Calculated properties

1. Ge2Sb2O (Cmc21): PBEsol lowest q = 0 optical phonon frequency ν_opt (minus sign if imaginary) 32.16 cm⁻¹
2. Al5N2P2As (R3m), -3% [1-100] uniaxial strain, lateral dimensions fixed: r²SCAN+rVV10 calculated E_g 0.0 eV
3. Na3Cs3H4F2 (Amm2): LDA E_form -1.1 eV per atom
4. HfMoSn2S8 (C2/m), at 0.5 GPa: HSE03 atomic volume 23 Å³ per atom
5. Ga2In3As4Sb (R3m), P = 4.5 GPa: PBEsol lowest q = 0 optical phonon frequency ν_opt (minus sign if imaginary) 20.25 cm⁻¹
6. TaN2F4 (P-1), uniaxial [001] strain of -1.5%: MVS N(E) within ~0.2 eV of E_F 0.694 states/eV per atom
7. ScK2CsP2O8 (P-3m1), uniaxial [11-20] strain of +2.4%: vdW-DF2 E(ε) − E(0) 3.259 meV atom⁻¹, uniaxial tensile stress (negative in compression) 2.902 GPa
8. NbTaAs4 (Cm), uniaxial [001] strain of -1.5%: MACE-MPA-0 (machine-learned potential) atomic volume 18 Å³ per atom
9. rhombohedral perovskite NiLaO3: LDA N(E) within ~0.4 eV of E_F 0.447 states/eV per atom, maximum site-projected spin moment 0.000 μ_B
10. Pb2CsFrF6 (Fm-3m), under biaxial strain of -1.6% in the (111) plane: PET-MAD-S 1.6 (machine-learned potential) (remark: without LO-TO splitting) maximum zone-center phonon frequency (no LO-TO splitting) 461 cm⁻¹
11. C15 HfV2 (Fd-3m): r2SCAN (remark: without LO-TO splitting) maximum zone-center phonon frequency (no LO-TO splitting) 236 cm⁻¹
12. MgScTa (P3m1): r2SCAN N(E) within ~0.2 eV of E_F 0.486 states/eV per atom, Fermi velocity averaged over the Fermi surface 3.252 10⁵ m/s, free-carrier plasma energy averaged over all directions 2.954 eV, ħω_p,ab 3.483 eV, ħω_p,c 1.384 eV, product of resistivity and electron mean free path, averaged over directions 25.21 10⁻¹⁶ Ω m²